First-principles data

Within r2SCAN, an O atom (bonded to 3 Ga; 3.00 Å from the defect) at an O vacancy holding one H (charge -1; as H on metal; the missing O was bonded to 3 In; nearest metals In at 1.6 Å, In at 2.1 Å, In at 2.2 Å, Ga at 2.9 Å and Ga at 3.5 Å) in amorphous InGaZnO4 generated with a cooling rate of 3 K/ps (remark: not checked against measurements; a learned potential made the glass; metals trap two of the electrons, and in HSE06 such forms are almost never as stable as charge +1; without the cell's charged background, about 0.2 eV higher per unit of positive charge; with the core hole its sign may differ) is found to have an initial-state O 1s core-level shift (CLS) from the mean O binding energy in the defect-free film of 0.01 eV and an initial-state oxygen 1s core-electron binding energy minus that of the same atom without the defect of 0.18 eV.